According to r2SCAN, the (12-32) face of Dy3Er3Pb2B2 (R-3m) has a specific surface energy of 1.4 J/m².
At the r2SCAN+rVV10 level, MoSeS (P-3m1) shows a magnetic moment per atom of 0.0 μB per atom.